| Formula | Space group | Theory | Remark | Energy per atom referenced to the I41md atomic arrangement [meV per atom] |
|---|---|---|---|---|
| IrAlO4 | P-421m, no. 113 | vdW-DF | doubtful: it includes the strain energy of another functional's geometry | 10.88 |